Relaxed structures from a DFT study of an As vacancy near the interface of Al2O3 on As-terminated GaAs(001)

They can include metastable forms and reference structures, such as a clean host or a free molecule. Learned potentials proposed many of the starting structures, and made any amorphous part.

A periodic cell (Al112As111Ga96H8O156, charge -3), relaxed in HSE06:
483
Lattice="11.3358 11.3358 0 -11.3358 11.3358 0 -0.0883 -0.3394 31.3893" pbc="T T T"
As -1.707 3.483 0.036
As -1.708 14.819 0.04
As 1.113 6.526 0.256
As -3.806 7.338 0.303
As -7.714 14.877 0.261
As 3.617 14.875 0.259
As 1.113 17.862 0.255
As -3.806 18.669 0.311
As -10.478 11.747 0.383
As 0.857 11.752 0.381
H 0.041 5.471 0.491
H 0.041 16.806 0.485
As -1.018 10.034 0.553
As -1.018 21.365 0.555
As -6.485 10.159 0.737
As 4.85 10.159 0.741
As -4.781 11.931 0.914
As 6.554 11.93 0.916
Ga -2.77 5.3 1.396
Ga -2.767 16.632 1.409
Ga -0.183 2.543 1.644
Ga -0.184 13.883 1.648
Ga 2.701 5.288 1.701
Ga 2.697 16.622 1.699
Ga 0.033 8.073 1.807
Ga -5.966 14.027 1.756
Ga 5.364 14.024 1.754
Ga 0.032 19.403 1.81
Ga -5.452 8.183 1.883
Ga 5.885 8.181 1.889
Ga -8.591 11.026 1.888
Ga 2.741 11.03 1.889
Ga 8.565 10.945 2.086
Ga -2.771 10.951 2.083
As -4.277 15.322 3.008
As 7.057 15.327 2.994
As -1.51 6.691 3.115
As 4.224 6.75 3.062
As -1.505 18.026 3.127
As 4.223 18.086 3.056
As 1.316 3.865 3.162
As 1.311 15.207 3.166
As 1.428 9.494 3.252
As -7.222 12.512 3.282
As -1.417 12.512 3.304
As 4.11 12.515 3.284
As 9.924 12.507 3.301
As 1.431 20.825 3.25
As -4.203 9.545 3.454
As 7.132 9.545 3.46
Ga -5.697 16.674 4.532
Ga 5.634 16.671 4.521
Ga -0.084 5.306 4.574
Ga 2.857 8.087 4.645
Ga -2.944 13.925 4.607
Ga 8.388 13.925 4.586
Ga -0.083 16.64 4.594
Ga 2.853 19.414 4.642
Ga -2.795 8.055 4.736
Ga -5.742 11.047 4.677
Ga -0.013 10.983 4.65
Ga 5.586 11.045 4.681
Ga -8.632 13.884 4.708
Ga 2.697 13.887 4.706
Ga -2.8 19.386 4.746
Ga -0.012 22.308 4.653
As -1.495 3.93 6.042
As 1.365 6.693 6.003
As -4.305 12.465 6.049
As 7.033 12.477 6.03
As -7.125 15.292 6.019
As 4.208 15.297 6.018
As 1.374 18.034 6.026
As -4.314 6.687 6.063
As -7.131 9.566 6.053
As -1.414 9.56 6.077
As 4.202 9.57 6.061
As -9.975 12.393 6.097
As 1.353 12.404 6.098
As -1.511 15.285 6.065
As -4.321 18.029 6.073
As -1.413 20.892 6.079
Ga 8.447 11.007 7.45
Ga -0.084 2.483 7.486
Ga -2.889 5.305 7.515
Ga 2.781 5.336 7.479
Ga 0.009 8.138 7.478
Ga -5.703 8.158 7.48
Ga 5.627 8.159 7.508
Ga -8.541 10.974 7.513
Ga -2.869 11.011 7.465
Ga 2.787 10.987 7.514
Ga -0.092 13.832 7.484
Ga -5.718 13.88 7.484
Ga 5.599 13.861 7.468
Ga 2.782 16.66 7.495
Ga -0.023 19.453 7.499
Ga -2.911 16.661 7.555
As 1.369 3.884 8.882
As -1.44 6.736 8.882
As 4.152 6.764 8.882
As 1.384 9.547 8.91
As -4.28 9.577 8.886
As 7.039 9.626 8.869
As -7.116 12.422 8.886
As -1.49 12.427 8.922
As 4.218 12.426 8.887
As 9.862 12.395 8.905
As 1.34 15.245 8.899
As 7.031 15.225 8.916
As -1.505 18.129 8.931
As 4.206 18.09 8.904
As 1.377 20.878 8.909
As -4.358 15.274 8.955
Ga -0.027 5.317 10.325
Ga -2.853 8.149 10.314
Ga -5.68 11.026 10.319
Ga -0.045 10.968 10.305
Ga -8.554 13.804 10.34
Ga 2.777 13.816 10.309
Ga -0.111 16.657 10.326
Ga 5.629 16.67 10.326
Ga -0.059 22.281 10.336
Ga 2.857 8.235 10.397
Ga 5.566 10.956 10.361
Ga 8.433 13.789 10.353
Ga -2.903 13.868 10.356
Ga -5.791 16.75 10.395
Ga 2.782 19.482 10.357
Ga -2.974 19.551 10.408
As -1.5 3.93 11.725
As -4.253 6.721 11.749
As 1.42 6.692 11.731
As -7.112 9.603 11.715
As 1.405 12.345 11.707
As -9.962 12.353 11.708
As -7.166 15.24 11.728
As 4.218 15.252 11.723
As 1.355 18.033 11.745
As 4.439 9.393 11.83
As -1.465 9.553 11.752
As -4.262 12.403 11.782
As 7.069 12.353 11.771
As -1.552 15.32 11.801
Ga -4.253 18.003 11.774
As -1.482 20.928 11.771
Ga 2.944 10.896 13.043
Ga -0.094 13.778 13.019
Ga -0.1 2.436 13.055
Ga -0.046 8.064 13.117
Ga -5.66 8.204 13.094
Ga -5.657 13.918 13.14
Ga 5.684 13.854 13.124
Ga -0.132 19.403 13.146
Ga -8.517 10.997 13.184
Ga -2.842 10.975 13.234
Ga 2.781 16.623 13.176
Ga -2.883 5.303 13.271
Ga 2.865 5.345 13.261
Ga 8.412 10.899 13.323
Ga -2.984 16.738 13.416
As 4.528 6.868 14.301
As 1.434 9.472 14.434
As 1.359 3.758 14.457
As 6.894 9.337 14.469
As 4.277 12.45 14.496
As -7.086 12.516 14.526
As 1.359 15.077 14.471
As 4.283 18.121 14.509
As 1.358 20.81 14.488
As -4.303 9.529 14.636
As -1.367 12.402 14.578
As 9.929 12.403 14.57
As -1.417 6.707 14.681
As 7.044 15.187 14.707
As -4.314 15.162 14.796
As -1.411 18.069 14.789
Ga 2.969 8.083 15.749
Ga -0.088 5.022 15.944
Ga 0.157 10.919 15.899
Ga 5.742 11.007 15.852
Ga -5.694 11.101 15.936
Ga 2.808 19.472 15.924
Ga 0.093 22.3 15.939
Ga 5.401 5.326 15.984
Ga -8.554 13.829 16.03
Ga 2.829 13.773 15.984
Ga -0.102 16.352 15.955
Ga 5.497 16.616 16.02
Ga -2.787 8.203 16.123
Ga -2.793 13.725 16.14
Ga 8.547 13.734 16.141
Ga -2.881 19.658 16.084
As 1.965 6.06 16.986
As 1.968 17.335 17.042
As -1.757 10.144 17.136
As 3.715 10.139 17.117
As -7.668 10.169 17.169
As 9.536 10.21 17.18
As -9.471 11.907 17.435
As 1.904 11.877 17.407
As 3.728 15.635 17.442
As 3.667 4.345 17.472
As -4.287 6.677 17.514
As -4.301 18.021 17.503
As -1.21 3.589 17.552
As -4.283 12.278 17.606
As 7.03 12.303 17.575
As -1.219 14.911 17.566
H -5.37 13.359 17.837
H 5.901 13.353 17.767
H 1.492 6.365 18.397
H 1.519 17.584 18.471
Al -2.64 5.21 18.594
Al -2.655 16.567 18.582
Al -1.282 9.826 19.396
Al -1.288 21.175 19.409
Al -7.101 10.25 19.499
Al 4.24 10.241 19.455
O -1.604 6.117 19.701
Al -4.934 7.384 19.726
Al 6.408 7.38 19.712
O -1.6 17.454 19.695
O -0.423 8.324 19.97
O -6.266 8.722 20.024
O 5.074 8.724 20.02
O -0.427 19.666 19.972
O -2.896 10.128 20.132
O 8.424 10.128 20.14
O -6.051 11.61 20.102
O 5.289 11.605 20.087
O -3.158 4.35 20.173
O -8.757 10.295 20.203
O 2.587 10.295 20.184
Al -4.048 11.464 20.207
Al 7.281 11.469 20.199
O -3.158 15.688 20.17
O 2.245 7.487 20.253
O -8.608 13.326 20.278
O 2.731 13.327 20.267
O 2.242 18.828 20.258
Al 1.205 9.07 20.395
O 0.07 10.644 20.415
Al -9.851 11.902 20.387
Al 1.492 11.898 20.37
O -5.856 14.571 20.43
O 5.48 14.569 20.427
Al 1.194 20.408 20.41
O 0.066 21.983 20.444
O -6.205 6.249 20.466
O 5.132 6.25 20.472
O 0.264 1.958 20.61
O 0.361 4.632 20.632
O -3.068 12.939 20.558
O 8.269 12.936 20.564
Al -6.894 13.119 20.572
Al 4.445 13.111 20.561
O 0.268 13.289 20.6
O 0.36 15.964 20.628
Al -7.386 7.546 20.712
Al 3.956 7.55 20.704
O 2.843 4.675 20.831
Al 1.557 5.906 20.783
O 7.745 7.747 20.804
O -3.589 7.751 20.8
Al -4.085 14.4 20.804
Al 7.25 14.394 20.805
O 2.844 16.012 20.811
Al 1.552 17.241 20.777
Al 1.535 3.263 20.939
Al -1.448 4.758 20.915
Al -1.74 7.422 20.923
Al 1.534 14.596 20.931
Al -1.451 16.095 20.903
Al -1.747 18.759 20.918
Al 4.596 4.689 21.127
Al 4.594 16.018 21.123
Al -1.347 1.659 21.278
Al -1.345 12.997 21.27
Al -3.448 9.258 21.838
Al 7.881 9.26 21.832
O -1.635 3.268 22.064
O -4.127 10.926 22.094
O 7.2 10.929 22.099
O -1.632 14.603 22.058
O -1.589 6.053 22.176
O -1.723 8.901 22.156
O 1.071 9.054 22.171
O -1.589 17.387 22.17
O -1.728 20.24 22.158
O 1.065 20.383 22.185
O -9.56 11.954 22.281
O 1.777 11.951 22.27
O -6.934 13.028 22.348
O 4.405 13.019 22.339
O -7.554 7.72 22.448
O 3.781 7.719 22.442
Al -0.393 10.126 22.36
Al -0.399 21.463 22.369
O 1.336 6.368 22.509
O -1.181 11.744 22.491
O 10.15 11.747 22.505
O 1.34 17.698 22.505
O -4.321 14.24 22.585
O 7.011 14.241 22.587
O 4.845 15.848 22.846
O 1.475 3.44 22.893
O 1.48 14.772 22.885
O -6.482 15.846 22.851
Al 2.087 7.913 23.003
O -7.212 10.237 23.009
O 4.113 10.229 23.029
Al -7.935 11.727 23.016
Al 3.4 11.722 23.009
Al 2.084 19.243 23.01
O -4.644 8.537 23.17
O 6.692 8.537 23.174
Al -6.384 8.814 23.271
Al 4.952 8.808 23.269
Al -2.766 3.061 23.403
Al 5.449 13.941 23.429
Al -5.887 13.954 23.427
Al -2.762 14.397 23.399
Al 1.344 13.125 23.549
Al 1.342 1.793 23.559
Al 1.313 5.056 23.692
Al -3.819 11.567 23.719
Al 7.517 11.565 23.72
Al 1.314 16.387 23.687
Al -1.793 5.929 23.895
Al -1.793 17.265 23.888
O -0.132 10.326 24.176
O -2.692 12.886 24.216
O 8.639 12.888 24.224
O -0.134 21.663 24.184
O -2.841 4.507 24.359
O -5.311 12.272 24.358
O 6.023 12.27 24.36
O -2.837 15.841 24.359
O -2.576 7.385 24.459
O -2.677 10.424 24.548
Al -1.285 11.744 24.503
Al 10.048 11.746 24.512
O -8.596 12.472 24.494
O 2.74 12.471 24.486
O -2.573 18.719 24.46
O -0.029 1.794 24.61
Al 4.608 5.05 24.58
O -0.231 5.363 24.649
O 2.766 5.59 24.582
O 8.658 10.425 24.555
O -0.027 13.128 24.601
Al 4.605 16.384 24.575
O -0.23 16.695 24.642
O 2.763 16.926 24.579
O 2.061 8.465 24.667
O 2.064 19.803 24.67
Al -4.584 7.669 24.809
Al 6.752 7.668 24.809
O -6.394 8.243 24.941
O 4.94 8.236 24.94
O -6.362 14.655 24.946
O 4.973 14.655 24.941
O -5.045 5.936 25.009
O -5.041 17.27 25.011
Al -2.21 8.896 25.315
Al -2.209 20.231 25.315
Al 0.785 9.514 25.376
Al 0.785 20.85 25.38
Al -3.834 4.892 25.821
Al -7.845 9.007 25.791
Al 3.491 9.005 25.786
Al -3.83 16.227 25.823
O -7.081 10.598 25.962
O 4.255 10.596 25.966
Al -5.719 11.705 25.987
Al 5.617 11.702 25.988
Al -8.475 11.878 26.174
Al 2.861 11.877 26.168
O -3.747 8.524 26.253
O 7.589 8.521 26.254
O -0.601 8.754 26.277
O -0.6 20.088 26.279
Al -0.012 1.978 26.384
Al 2.74 6.032 26.364
O -9.416 10.34 26.373
O 1.918 10.342 26.367
Al -0.011 13.314 26.375
Al 2.738 17.368 26.362
O 4.156 5.038 26.471
Al -0.505 5.112 26.482
O -1.026 11.855 26.503
O 10.307 11.855 26.508
Al -0.505 16.445 26.472
O 4.153 16.372 26.467
O -2.341 5.606 26.597
O -2.336 16.942 26.6
Al -6.592 14.724 26.718
Al 4.742 14.723 26.714
O 1.71 1.858 26.822
O -6.872 12.856 26.827
O 4.463 12.854 26.824
O 1.71 13.193 26.817
O -4.352 11.399 26.928
O 6.984 11.397 26.931
O 1.142 16.95 26.95
O -0.704 3.46 26.966
O 1.147 5.612 26.952
O 3.173 7.683 26.951
O -0.701 14.794 26.96
O -4.772 15.176 26.955
O 6.561 15.177 26.954
O 3.174 19.017 26.952
Al -3.606 8.408 27.977
Al 7.73 8.405 27.978
Al -0.211 8.694 28.092
Al -0.211 20.029 28.093
Al -1 11.656 28.27
Al 10.336 11.655 28.274
Al -2.5 5.649 28.372
O -7.555 14.494 28.41
O 3.785 14.494 28.408
Al -2.497 16.983 28.375
O -3.901 6.744 28.481
O -3.898 18.078 28.484
Al 1.723 2.353 28.563
O -0.78 5.511 28.641
O -1.916 8.611 28.609
Al -4.392 11.468 28.64
Al 6.944 11.467 28.642
Al 1.718 13.685 28.56
O -1.917 19.945 28.611
O -0.123 1.771 28.735
O 1.045 7.624 28.663
Al 2.965 7.714 28.742
O 0.204 10.347 28.655
Al -6.883 12.737 28.732
Al 4.453 12.737 28.73
O -0.124 13.108 28.735
Al -4.523 14.913 28.727
Al 6.81 14.914 28.726
O -0.779 16.842 28.654
O 1.045 18.959 28.663
Al 2.964 19.049 28.742
O 0.203 21.681 28.658
O -2.859 4.027 28.875
Al 1.056 5.743 28.885
O -2.856 15.36 28.875
Al 1.055 17.077 28.885
O -6.191 11.1 28.997
O 5.145 11.101 29
O -5.095 13.269 28.979
O 6.241 13.269 28.978
Al -0.775 3.539 29.067
O 1.078 3.898 29.13
O 2.918 5.905 29.058
O -2.527 11.353 29.104
O 8.808 11.351 29.108
O -8.665 12.231 29.067
O 2.67 12.231 29.064
Al -0.774 14.877 29.071
O 1.08 15.232 29.128
O 2.917 17.24 29.056
O -4.214 9.54 29.204
O 7.121 9.537 29.206
O -6.494 7.801 29.278
O 4.843 7.801 29.28
O -8.397 9.432 29.367
O 2.939 9.432 29.368
O -5.667 16.207 29.387
O 5.667 16.208 29.388
Al 3.911 4.496 29.62
Al -9.583 10.754 29.562
Al 1.753 10.754 29.562
Al 3.909 15.83 29.619
Al -5.225 6.584 29.729
Al 6.113 6.583 29.733
Al -6.588 9.553 29.737
Al 4.748 9.553 29.741
Al -2.532 9.732 29.95
Al 8.803 9.729 29.953
H -4.485 11.758 30.847
H 6.847 11.758 30.849
